Calculated properties

Cs$_{2}$AgSnCl$_{6}$ in #139; r²SCAN+rVV10; Sn 5p orbital occupancy per atom: 1.6; Cl 3p orbital occupancy per atom: 5.6; occupied Cl 3p band centre relative to E$_{F}$: -3.73 eV